According to DFT-PBE, In2PSb (R3m, no. 160) has an atomic volume of 31.0 Å3/atom.

According to DFT-r2SCAN, neutral antisite Hf on the vanadium sublattice (Hf_V) in hafnium vanadium oxide (HfVO4) (Pmn21, no. 31) (calculated in a cell of 24 atoms) has an average outward displacement of the defect's nearest neighbors of 0.092 Å and a largest displacement of a host atom of 0.176 Å.